When a Ga atom (with a share of the trapped electrons; neighbours O at 1.77, 1.83 and 1.84 Å; nearest metal Zn at 2.75 Å; 1.71 Å from the defect) at an O vacancy (charge 0; the missing O was bonded to 1 In, 1 Ga and 1 Zn; nearest metals In at 1.6 Å, Ga at 1.7 Å, Zn at 1.8 Å, In at 3.7 Å and Zn at 4.0 Å) in low-density non-crystalline InGaZnO₄ (mass density 4.75 g/cm³) is calculated with HSE06 on r2SCAN geometries (remark: such values missed their lab check; a learned potential made the glass; the sign means little, as η is near 1), the ⁷¹Ga quadrupole coupling C_Q (eQV_zz/h) is -24.8 MHz and the asymmetry ηQ of the quadrupole coupling tensor is 0.93.